Within r²SCAN, neutral v_{Si} (site 7 of 7) in GeSi₇ (space group Pmn2₁) (32-atom cell) is found to have a computed energy separation between the highest filled and lowest empty states of 0.000 eV. Within r²SCAN+rVV10, As_{S} in KRbS (space group Pnma) (1 in 8) is found to have a computed energy separation between the highest filled and lowest empty states of 0.568 eV.